Simulation summary

Formula	Case	Method	Remark	Result
amorphous Ta2O5 with 4.7 OH per 100 Å² of surface	reaction O-H* + RuCpEt(CO)2 → O-Ru(C5H5)(CO)2* + C2H6 (RuCpEt(CO)2 = dicarbonyl(cyclopentadienyl)(ethyl)ruthenium), 1.27 nm² cell, gas at 10 Pa	transition-state theory on HSE06-D3(BJ)//r2SCAN+rVV10	r2SCAN+rVV10 missed its lab check on sticking probabilities; one patch of a glass that a learned potential made; the slab has a lower form	Arrhenius activation energy for reaction from the adsorbed state (250 °C) 1.05 eV; common logarithm of the forward reaction rate coefficient (per second, from the adsorbed state) at 250 °C 2.5; log10 of the backward rate constant (s⁻¹) at 250 °C -2.5; log10 of the reaction probability per surface collision at 250 °C -4.0
a-MoO3 with 4.1 OH/nm² (Mo native oxide model)	reaction O-H* + Ru(tmm)(CO)3 → O-Ru(CO)3(tmm·H)* (Ru(tmm)(CO)3 = tricarbonyl(trimethylenemethane)ruthenium), 1.46 nm² cell, gas at 10 Pa	transition-state theory on r2SCAN+rVV10	this method missed its lab check on sticking probabilities; one patch of a glass that a learned potential made	Arrhenius activation energy for reaction from the adsorbed state (250 °C) 0.73 eV; log10 of the frequency factor for reaction of the adsorbed molecule in s⁻¹ at 250 °C 12.9; common logarithm of the forward reaction rate coefficient (per second, from the adsorbed state) at 250 °C 5.9; log10 of the backward rate constant (s⁻¹) at 250 °C 0.7; log10 of the site-normalised forward rate (s⁻¹) at 250 °C, reverse step neglected -0.9
bare W(110)	reaction Hthd → C11H19O2* + H* (in which further bonds part too; Hthd = 2,2,6,6-tetramethyl-3,5-heptanedione (enol)), 1.48 nm² cell, gas at 10 Pa	transition-state theory on r2SCAN+rVV10	this method missed its lab check on sticking probabilities	Arrhenius activation energy for reaction from the adsorbed state (250 °C) 0.49 eV; log10 of the frequency factor for reaction of the adsorbed molecule in s⁻¹ at 250 °C 12.9; common logarithm of the forward reaction rate coefficient (per second, from the adsorbed state) at 250 °C 8.1; log10 of the reaction probability per surface collision at 250 °C 0.0
TiN (100), bare	reaction MoCl5 → MoCl4* + Cl* at a full inhibitor layer of butyltrihydroxysilane (bound by Si(nBu)(OH)3 → SiC4H11O3* + ½ H2; 5.6 per nm²), less one molecule per cell,, 1.78 nm² cell, gas at 10 Pa	transition-state theory on optB88-vdW//r2SCAN+rVV10	not checked against measurements; an unconfirmed saddle; the adsorbed precursor is ionized, so this holds only at about one per cell; with estimated vibrations	Arrhenius activation energy for reaction from the adsorbed state (400 °C) 0.53 eV; common logarithm of the forward reaction rate coefficient (per second, from the adsorbed state) at 400 °C 6.8; log10 of the site-normalised forward rate (s⁻¹) at 400 °C, reverse step neglected 3.9
amorphous SiO2 with 4.1 OH per 100 Å² of surface	reaction O-H* + MoCl5 → O-MoCl4* + HCl at a full inhibitor layer of ethanol (bound by EtOH + OH* → C2H5O* + H2O; 3.4 per nm²), less one molecule per cell,, 1.45 nm² cell, gas at 10 Pa	transition-state theory on r2SCAN+rVV10	not checked against measurements; from a constrained structure, not a true saddle; one patch of a glass that a learned potential made; the slab has a lower form; with estimated vibrations	Arrhenius activation energy for reaction from the adsorbed state (400 °C) 0.72 eV; log10 of the frequency factor for reaction of the adsorbed molecule in s⁻¹ at 400 °C 13.2; common logarithm of the forward reaction rate coefficient (per second, from the adsorbed state) at 400 °C 7.8; log10 of the reaction probability per surface collision at 400 °C -2.2
amorphous Al2O3 with 7.2 OH per nm²	reaction [C2H3O2]* + MoCp2H2 → H* + [C2H3O2]MoH(C5H5)2* (MoCp2H2 = bis(cyclopentadienyl)dihydridomolybdenum) at a full inhibitor layer of acetic acid (bound by AcOH + OH* → C2H3O2* + H2O; 5.4 per nm²), 1.11 nm² cell, gas at 10 Pa	transition-state theory on ωB97M-V//r2SCAN+rVV10	not checked against measurements; a higher saddle may lie on the way; an unconfirmed saddle; one patch of a glass that a learned potential made; other bonds change too; the reference layer relaxed to a lower form; the slab has a lower form; with estimated vibrations	Arrhenius activation energy for reaction from the adsorbed state (250 °C) 3.26 eV; common logarithm of the forward reaction rate coefficient (per second, from the adsorbed state) at 250 °C -19.2; log10 of the backward rate constant (s⁻¹) at 250 °C -1.2; log10 of the site-normalised forward rate (s⁻¹) at 250 °C, reverse step neglected -26.0
amorphous HfO2 with 6.7 OH per 100 Å² of surface	reaction O-H* + Hf(NEtMe)4 → O-Hf(NEtMe)3* + HNEtMe (Hf(NEtMe)4 = tetrakis(ethylmethylamido)hafnium) at a full inhibitor layer of bis(dimethylamino)dimethylsilane (bound by SiMe2(NMe2)2 + H* → SiC4H12N* + C2H7N; 1.7 per nm²), less one molecule per cell,, 1.19 nm² cell, gas at 10 Pa	transition-state theory on HSE06-D3(BJ)//r2SCAN+rVV10	not checked against measurements; crowded by its periodic images; one patch of a glass that a learned potential made; other bonds change too; with estimated vibrations	Arrhenius activation energy for reaction from the adsorbed state (250 °C) 0.06 eV; common logarithm of the forward reaction rate coefficient (per second, from the adsorbed state) at 250 °C 8.8
a-Si3N4 with 4.3 NH2/nm² and 4.3 NH/nm²	reaction C2H3O2* + H2O → AcOH + OH* at a full inhibitor layer of acetic acid (bound by AcOH + NH2* → C2H3O2* + NH3; 4.3 per nm²), 1.16 nm² cell, gas at 10 Pa	transition-state theory on HSE06-D3(BJ)//r2SCAN+rVV10	r2SCAN+rVV10 missed its lab check on layers' densities and losses; its edge-sharing tetrahedra may be unusually reactive; one patch of a glass that a learned potential made; the saddle covers only part of the step; the slab has a lower form; the top comes before the co-reactant splits	Arrhenius activation energy for reaction from the adsorbed state (250 °C) 0.97 eV; common logarithm of the forward reaction rate coefficient (per second, from the adsorbed state) at 250 °C 1.9; log10 of the backward rate constant (s⁻¹) at 250 °C -0.1; log10 of the reaction probability per surface collision at 250 °C -9.6
clean (0001) facet of Ru	reaction HfCp(NMe2)3 → C11H22HfN3* + H* (by C-H scission; HfCp(NMe2)3 = (cyclopentadienyl)tris(dimethylamido)hafnium) at a full inhibitor layer of 1,3-dimethylimidazol-2-ylidene (bound by IMe → C5H7N2* + ½ H2; 3.8 per nm²), less one molecule per cell,, 1.57 nm² cell, gas at 10 Pa	transition-state theory on optB88-vdW//r2SCAN+rVV10	not checked against measurements; with estimated vibrations	Arrhenius activation energy for reaction from the adsorbed state (250 °C) 1.41 eV; common logarithm of the forward reaction rate coefficient (per second, from the adsorbed state) at 250 °C -5.2; log10 of the reaction probability per surface collision at 250 °C -12.8
hydroxylated monoclinic ZrO2(-111), with 4.5 bridging OH per nm²	reaction Ru(tmm)(CO)3 → Ru(tmm)(CO)2* + CO (Ru(tmm)(CO)3 = tricarbonyl(trimethylenemethane)ruthenium) at a full inhibitor layer of bis(dimethylamino)dimethylsilane (bound by SiMe2(NMe2)2 + H* → SiC4H12N* + C2H7N; 2.3 per nm²), less one molecule per cell,, 1.33 nm² cell, gas at 10 Pa	transition-state theory on rev-vdW-DF2//r2SCAN+rVV10	not checked against measurements; an unconfirmed saddle; with estimated vibrations	Arrhenius activation energy for reaction from the adsorbed state (250 °C) 1.61 eV; common logarithm of the forward reaction rate coefficient (per second, from the adsorbed state) at 250 °C -2.5; log10 of the backward rate constant (s⁻¹) at 250 °C 9.2; log10 of the reaction probability per surface collision at 250 °C -12.5
clean (001) surface of C54-TiSi2	reaction Ru(tmm)(CO)3 → Ru(tmm)(CO)2* + CO* (Ru(tmm)(CO)3 = tricarbonyl(trimethylenemethane)ruthenium) at a full inhibitor layer of 3-hexyne (bound by hexyne → C6H9* + H*; 2.6 per nm²), 1.57 nm² cell, gas at 10 Pa	transition-state theory on rev-vdW-DF2//r2SCAN+rVV10	not checked against measurements; an unconfirmed saddle; the slab has a lower form; with estimated vibrations	Arrhenius activation energy for reaction from the adsorbed state (250 °C) 1.53 eV; common logarithm of the forward reaction rate coefficient (per second, from the adsorbed state) at 250 °C -3.3; log10 of the backward rate constant (s⁻¹) at 250 °C 4.7; log10 of the site-normalised forward rate (s⁻¹) at 250 °C, reverse step neglected -13.6
bare Mo(110)	reaction SiMe3(OMe) → C4H11OSi* + H* (by C-H scission; SiMe3(OMe) = methoxytrimethylsilane), 1.12 nm² cell, gas at 10 Pa	transition-state theory on r2SCAN+rVV10	this method missed its lab check on sticking probabilities; with estimated vibrations	Arrhenius activation energy for reaction from the adsorbed state (250 °C) 0.34 eV; log10 of the frequency factor for reaction of the adsorbed molecule in s⁻¹ at 250 °C 12.7; common logarithm of the forward reaction rate coefficient (per second, from the adsorbed state) at 250 °C 9.5; log10 of the backward rate constant (s⁻¹) at 250 °C 0.1; log10 of the reaction probability per surface collision at 250 °C 0.0